[DD-RSH-CAM] zinc-blende gallium antimonide (space group F-43m, no. 216), interstitial Pd atom (Pd(i)) (remark: a lower state may be missing; a further charge may be stable; this method missed its lab check): single stable charge state of the dopant = 0.00 e
[RPBE//rev-vdW-DF2] dissociation of adsorbed CHCCHO into adsorbed CHCCH and O on Rh(100) (remark: not checked against measurements): reaction energy for separately adsorbed reactants and products = 0.22 eV
[harmonic transition-state theory on optB88-vdW//rev-vdW-DF2] dissociation of adsorbed SiH2Cl2 into adsorbed SiHCl2 and H on the Br-covered, Si-terminated NbSi2(10-12) surface (6.5 Br nm⁻²), slab cell with a surface area of 1.53 nm² (remark: the same calculation in rev-vdW-DF2 missed its lab check on clean surfaces' barriers; the surface itself rearranges; the layer rearranges into a higher form than its reference, and a lower one may exist): log10 of the reverse rate constant in s⁻¹ at 300 °C, per site at unit coverages = 6.1, log10 of the reactive sticking probability at 300 °C, assuming no blocking by the layer = -12.0
[HSE06 on r²SCAN geometries] amorphous In-Ga-Zn-O (In:Ga:Zn = 3:2:1), O atom (bonded to 3 In and 1 Zn; 3.55 Å from the defect) at an O vacancy holding one H (charge +1; as H on metal; the missing O was bonded to 1 In, 2 Ga and 1 Zn; nearest metals Ga at 1.9 Å, In at 2.4 Å, Zn at 2.5 Å, Ga at 2.6 Å and Ga at 3.5 Å) (remark: such values missed their lab check; a learned potential made the glass): ¹⁷O quadrupole coupling C_Q (eQV_zz/h) = -2.14 MHz
[HSE06] hexagonal boron nitride, O–O complex (O(N)–O(N)), at the measured lattice, charge +1, spin 1/2, about Cs symmetry, nucleus: O with 3 B at 1.45 to 1.56 Å, part of the defect, 1.56 Å from the atom with the most spin, mean of 2 alike: local p-channel spin population (PAW-sphere projection) = 0.023 electrons
[ωB97X-D3(BJ)] activated complex of the gas-phase reaction in which Si2Cl6 silylates CuI to yield Cu(SiCl3) and SiCl3I, S = 0 pathway: length of the Cu-I bond being cleaved = 2.39 angstrom, Cu-I Mayer bond order (breaking bond) = 0.91, interatomic distance of the Si–Si bond undergoing cleavage = 3.35 angstrom, Mayer bond order for the silicon–silicon bond being cleaved = 0.11, d(Cu–Si) of the forming bond = 2.24 angstrom, Cu–Si Mayer bond order (forming bond) = 0.78
[rev-vdW-DF2] CHOH on Si-terminated HfSi(210) (b < c < a setting): minimum adsorbate–surface C–Si distance = 1.90 angstrom, minimum adsorbate–surface C–Hf distance = 2.40 angstrom, minimum adsorbate–surface O–Hf distance = 2.22 angstrom, d_C–H of the adsorbed species = 1.11 angstrom, d_C–O of the adsorbed species = 1.49 angstrom, d_O–H of the adsorbed species = 0.98 angstrom
[PBEsol] α-In2Se3-type GaInTe3 QL, atomic order Te-Ga-Te-In-Te (bottom first), ref. polar phase with the 4-coordinated metal on the bottom, reversed-polarization state, fully relaxed lattice (remark: not checked against measurements; the gap closes away from the polar form, so it's sensitive to the k-mesh): ΔE_tot w.r.t. the polar polymorph = 282.07 meV per 5-atom cell
[binary-encounter-Bethe (BEB) theory on G0W0 levels//ωB97X-D3(BJ)] gaseous MnO(OH), name: hydroxooxomanganese (remark: not checked against measurements; spin-contaminated): total electron-impact ionization cross section at 12 eV = 0.175 Å², total electron-impact ionization cross section at 15 eV = 0.981 Å², total electron-impact ionization cross section at 20 eV = 2.47 Å², total electron-impact ionization cross section at 30 eV = 4.54 Å², total electron-impact ionization cross section at 50 eV = 6.54 Å², total electron-impact ionization cross section at 70 eV = 7.25 Å²
[HSE06-D3(BJ) on r²SCAN+rVV10 geometries] parallel bilayer of H-WTe2 on GaS in AbbA CaC stacking, stacking listed bottom to top, anions in uppercase, layers strained to a common in-plane lattice constant (remark: not checked against measurements): potential step (top vacuum minus bottom vacuum) = 3.7 mV
[r²SCAN molecular dynamics] non-crystalline HfO2 bearing 6.7 OH nm⁻², then with F in place of OH at 5.0 nm⁻², recoil ejection of HfF from the surface, outward-normal kick to the whole HfF group, 3 Hf-O and 2 Hf-F bonds to the surface, Hf 1.91 Å below the highest atom, 1.19 nm² cell, 0 K (remark: not checked against measurements; a learned potential made the glass; the threshold for a recoil of one of its atoms alone could be quite different): recoil ejection threshold for Hf leaving as HfF2O(OH) = 16.6 eV
[r²SCAN + transition-state theory] H_i in a-Ga-Zn-O (Ga:Zn = 1:5), 150-atom model no. 4 (remark: a learned potential made the glass; not checked against measurements): H/D diffusivity ratio, DH/DD, at 200 °C = 1.0
[r2SCAN] zinc-blende gallium(III) arsenide (space group F-43m, no. 216), vacancy–H complex (V(As)–H(i)), net spin moment: 1 μB for charge -1, 0 μB for charge -2 (remark: one charge is never the lowest (negative U); the same atoms are lower as another defect): mass-weighted lattice relaxation ΔQ between the -1 and -2 charge states = 13.03 amu^½ Å, maximum atomic displacement between charge states -1 and -2 = 1.25 angstrom
[HSE06] orthorhombic Hf0.5Zr0.5O2(100) on amorphous SiO2, O atom (bonded to 1 Si at 1.61 Å, 1 Zr at 2.16 Å and 1 Hf at 2.60 Å; 3.0 Å from the defect's centre; 0.3 Å into the amorphous SiO2 from the interface) at an O vacancy with added Cl (charge -1; 0.6 Å into the orthorhombic Hf0.5Zr0.5O2 from the interface) in a stack (remark: one small model of the interface; the alloy is an ordered stand-in): net charge on O from ground-state IAO population analysis = -0.89 e
[r²SCAN+rVV10] bare (110) face of InP, surface P atom (bonded to 3 In, and to Si of the adsorbate; 0.4 Å below the adsorbate-free surface's top heavy atom) beside reacted SiH2I2 (split into H2ISi (on In and P) and I (on In)), coverage 0.68 × 10¹⁴ cm⁻² (remark: other products may be lower): d_min(P–In) = 2.57 angstrom, P-In bond length (max) = 2.66 angstrom, r(P_surf–Si_ads) = 2.21 angstrom
[HSE06 on r²SCAN geometries] amorphous In-Zn mixed oxide with a molar In-to-Zn ratio of 1:5, H atom (of a hydroxyl; nearest O at 1.002 and 1.60 Å; its O has Zn at 1.98 Å (which has 3 O), Zn at 2.02 Å (4 O), Zn at 2.34 Å (6 O)) at interstitial H (charge -1; as a hydroxyl; nearest metals Zn at 2.4 Å, Zn at 2.5 Å, Zn at 2.7 Å, Zn at 2.8 Å and Zn at 2.8 Å) (remark: such values missed their lab check, which had only other elements; a learned potential made the glass; it may ionize in a larger cell; metals trap two of the electrons, and in HSE06 such forms are almost never as stable as charge +1): ²H C_Q = 0.189 MHz, quadrupole asymmetry parameter η = 0.07
[PBEsol] α-cristobalite SiO2(101) with 4.9 single silanols per nm², band of the free O-H stretch of hydrogen-bonded OH2 bonded to La (one mode per cell) at the reacting site after the step La-O-H* + Hf(NMe2)4 → La-O-Hf(NMe2)3* + HNMe2 (earlier: LaCp3 binds at O-H and loses Cp as CpH, then H2O replaces the grafted group's Cp with OH, releasing CpH (twice)), 1.6 nm² cell (remark: such values missed their lab check in r2SCAN+rVV10; another conformer than in r2SCAN+rVV10; other bonds also changed, which the equation doesn't show; the product may have lower forms): band position (harmonic approximation) = 3742 cm-1
[PBEsol] NaCl-type CaO with 2 Sr substituted for Ca per 16 formula units, one quasi-random cell, stress-free, space group Fmmm (remark: not checked against measurements): calculated electronic band gap = 3.46 eV
[r²SCAN+rVV10 on rescaled r²SCAN geometries] palladium (space group Fm-3m, no. 225), interstitial I atom (I(i)), another low-energy configuration, I with 7 neighboring Pd, 1.79 Å from the closest Pd site of the perfect crystal (remark: not checked against measurements; run without spin, though r2SCAN would give the crystal moments; the small cell strains the interstitial, raising its energy): energy above the r2SCAN most stable configuration, 10-fold Pd-coordinated I with host Pd shifted from its lattice positions, ZPE not included = 0.09 eV
[PBEsol] a single Co adatom on Ta(110) with Ti in a quarter of its top layer (remark: the same calculation in r2SCAN+rVV10 missed its lab check on metal adatoms; functionals disagree on its spin; the added element's arrangement is assumed): E_ads (vs. isolated atom, negative = bound) = -5.651 eV
[HSE06 on r²SCAN geometries] amorphous In-Ga-Zn-O (In:Ga:Zn = 2:3:1), O atom (bonded to 3 Ga; 2.80 Å from the defect) at an O vacancy holding two H (charge 0; as two H on metals; the missing O was bonded to 1 In and 2 Ga; nearest metals Ga at 1.8 Å, In at 2.2 Å, Ga at 2.4 Å, Ga at 3.4 Å and Ga at 3.8 Å) (remark: such values missed their lab check; a learned potential made the glass): ¹⁷O quadrupole coupling C_Q (eQV_zz/h) = 5.75 MHz
[r²SCAN+rVV10] Ru(0001) with no preadsorbed species, loss peak (mostly the umbrella of CH3 bonded to Si) in the infrared difference spectrum (after less before, reacting groups only, field normal to the surface, 20 cm-1 line width) of the step Cl* + SiMe3* → SiMe3Cl (earlier: SiMe3Cl dissociates at its bond to Cl), 1.0 nm² per periodic cell (remark: such values missed their lab check in r2SCAN+rVV10; the product may have lower forms): band position (harmonic approximation) = 1238 cm-1
[r2SCAN] Ti substituting for Al at the coincidence interface of Al-terminated θ-CuAl2(001) with Ti(0001), most stable site, one solute atom per 1.08 nm², matched at 3:15 surface cells, rotated by 15°, Ti strained by 0.1% and -3.6% (remark: an idealized interface, with no sites tried inside the Ti; the partner has distorted; the host has moments that may be an artifact; the interface was relaxed in a higher electronic state): distance between the titanium solute and its closest copper neighbor = 2.56 angstrom, distance between the titanium solute and its closest aluminum neighbor = 2.80 angstrom, m_Hirshfeld of the Ti solute = 0.02 Bohr magnetons, volume of the Voronoi polyhedron around the Ti solute = 15.8 Å3
[RPBE//rev-vdW-DF2] reaction Ti(cyclo[CCHCHCHCH])* → Ti* + cyclo[CCHCHCHCH]* on Al-terminated γ-TiAl(110) precovered with 15.3 Al per nm², slab cell with a surface area of 1.37 nm² (remark: this method puts whole depositions too far uphill; the surface itself rearranges; the layer rearranges into a higher form than its reference, and a lower one may exist): reaction energy for separately adsorbed reactants and products = 1.89 eV